{"compound": "HfZr2N3", "space_group": "P-3m1", "system": "O substituting for N (site 4 of 4), 1 in 18", "method": "DFT (r2SCAN)", "remark": "doubtful: it includes the strain energy of another functional's geometry", "substitution energy [eV]": -1.86}
{"compound": "orthorhombic Ge3Si", "space_group": "Pmn21", "system": "boron substituting for silicon, 1 in 8", "method": "DFT-PBE", "remark": "doubtful: it includes the strain energy of another functional's geometry", "substitution energy [eV]": 0.82}
{"compound": "η-MgZn2", "system": "indium substituting for magnesium, 1 in 12", "method": "DFT-PBEsol", "substitution energy [eV]": 0.69}
{"compound": "SnSi4C5", "space_group": "P3m1", "system": "B substituting for C (site 3 of 5), 1 in 20", "method": "PET-MAD-S 1.6+D3(BJ) (machine-learned potential)", "substitution energy [eV]": 1.89}
{"compound": "trigonal GaAlBAs3", "space_group": "P3m1", "system": "silicon substituting for gallium, 1 in 9", "method": "r2SCAN+D4", "substitution energy [eV]": 1.31}
{"compound": "cubic Na3AgIn2", "space_group": "Fd-3m", "system": "zinc substituting for silver, 1 in 4", "method": "DFT (r2SCAN)", "substitution energy [eV]": 0.18}
{"compound": "trigonal Ga3NAs2", "space_group": "P3m1", "system": "selenium substituting for arsenic (site 1 of 2), 1 in 8", "method": "DFT (LDA)", "substitution energy [eV]": -0.35}
{"compound": "cubic Ti4GeC3", "space_group": "P-43m", "system": "arsenic substituting for germanium, 1 in 4", "method": "PET-OMAD-S+D3(BJ) (machine-learned potential)", "substitution energy [eV]": -1.82}
{"compound": "monoclinic As2S3", "space_group": "C2/m", "system": "silicon substituting for arsenic (6-fold site), 1 in 12", "method": "r2SCAN+D3(BJ)-ATM", "remark": "doubtful: it includes the strain energy of another functional's geometry", "substitution energy [eV]": -0.75}
{"compound": "InSb-I", "system": "arsenic substituting for antimony, 1 in 16", "method": "DFT-PBEsol", "substitution energy [eV]": -0.14}
{"compound": "hexagonal LaRu3Si2", "space_group": "P6/mmm", "system": "barium substituting for lanthanum, 1 in 9", "method": "MACE-MPA-0 (machine-learned potential)", "substitution energy [eV]": 1.64}
{"compound": "A15 Nb3Ga", "system": "cadmium substituting for gallium, 1 in 8", "method": "DFT-PBEsol", "substitution energy [eV]": 1.38}